Computed values

Task: estimate the DFT (r2SCAN) result for a (10-11)-oriented surface of Ta6Ru7 (space group R-3m) (13.1 Å thick layer).
Answer: surface energy γ 2.66 J m⁻²